- cubic IrAl in Pm-3m, Ta_Ir at the (110) APB, with a shift of 1/2[1-11], after sliding sideways from the ideal structure: r²SCAN distance from Ta to its nearest atom (on the site nearest the fault plane) 2.652 Å, Bader charge of Ta (far from the fault) -0.31 e, distance from Ta to its nearest atom (far from the fault) 2.652 Å, relaxation volume (far from the fault) 6.0 Å³